Simulation summary

DFT-r2SCAN gives a (11-20)-oriented Mo2CSi surface in P-6m2, #187 (7.4 Å thick) an electronic density of states near the Fermi level (within about 0.2 eV) of 0.536 states/eV per atom. MS-B86bl predicts that a (110)-oriented Ta4WRu surface in P4/mmm, #123 (6.8 Å thick) has an electronic density of states near the Fermi level (within about 0.2 eV) of 1.074 states/eV per atom. BLYP predicts that a slab cut parallel to the (11-20) plane of SrAgCu (roughly 11 Å in thickness, outermost Ag sites occupied by Cd) (remark: doubtful) has an electronic density of states near the Fermi level (within about 0.2 eV) of 0.484 states/eV per atom. LDA (VWN) gives a two-dimensional structure of ScCl in R-3m, #166 (1-layer) an electronic density of states near the Fermi level (within about 0.2 eV) of 1.847 states/eV per atom. r2SCAN+D3(BJ) gives a (110)-oriented YbGa surface in Pm-3m, #221 (12.4 Å thick) an electronic density of states near the Fermi level (within about 0.2 eV) of 0.388 states/eV per atom. DFT-r2SCAN gives a (110)-oriented MgMnAu2 surface in P4/mmm, #123 (6.8 Å thick) an electronic density of states near the Fermi level (within about 0.2 eV) of 0.373 states/eV per atom and a highest spin magnetic moment among all atomic sites of 4.328 Bohr magnetons. AM05 gives the (10-10) surface of PtCu4Ga in P-3m1 (14.4 Å film) an electronic density of states near the Fermi level (within about 0.2 eV) of 0.307 states/eV per atom. HSEsol gives a (010)-oriented ordered Zr0.5Ti0.5Si2 surface in P-1, #2 (15.1 Å thick) an electronic density of states near the Fermi level (within about 0.2 eV) of 0.246 states/eV per atom. HSEsol predicts that a slab cut parallel to the (010) plane of Mg2CuNiGe2 (t_film ≈ 12 Å, surface ∥ parent {001}_tet, In replacing the outermost Mg) (remark: doubtful) has an electronic density of states near the Fermi level (within about 0.2 eV) of 0.450 states/eV per atom. DFT-PBEsol gives IrPdSi2 in Pmc2_1, #26 an electronic density of states near the Fermi level (within about 0.2 eV) of 0.205 states/eV per atom, a shear modulus (VRH average) of 89.63 GPa, an E_Hill of 233.8 GPa, a ν_VRH of 0.304, a polycrystalline P-wave velocity of 5.569 km s⁻¹ and a polycrystalline shear wave velocity of 2.953 km s⁻¹. DFT-HSE06 gives a (100) film of CoSn2 (about 13 Å thick, with Zr for the outermost Sn) an electronic density of states near the Fermi level (within about 0.2 eV) of 0.505 states/eV per atom. DFT-r2SCAN gives a (10-10)-oriented NbCo surface in P6_3/mmc, #194 (4.3 Å thick) an electronic density of states near the Fermi level (within about 0.2 eV) of 0.990 states/eV per atom, a spin polarization near EF of -39.41 % and a highest spin magnetic moment among all atomic sites of 1.757 Bohr magnetons. DFT-PBEsol predicts that the (100) surface of AuSn in Pnma (4.3 Å film) has an electronic density of states near the Fermi level (within about 0.2 eV) of 0.537 states/eV per atom. r2SCAN+SOC predicts that Sc2HfIr2 in P-3m1, #164 has an electronic density of states near the Fermi level (within about 0.2 eV) of 0.568 states/eV per atom. rev-vdW-DF2 predicts that Zr2AuZn in P4/mmm, #123 has an electronic density of states near the Fermi level (within about 0.2 eV) of 1.007 states/eV per atom and a mean Fermi speed of 3.412 10⁵ m/s. DFT-PBEsol gives a (001)-oriented Mg5Pt6Al surface in Immm, #71 (12.4 Å thick) an electronic density of states near the Fermi level (within about 0.2 eV) of 0.403 states/eV per atom.